According to ωB97M-V//ωB97X-D3(BJ), the gas-phase dissociative ionization e⁻ + SiF(OSiH3) → Si(OSiH3)⁺ + F + 2 e⁻ (remark: not checked against measurements) has a reaction threshold energy from thermochemistry at 0 K of 12.67 eV.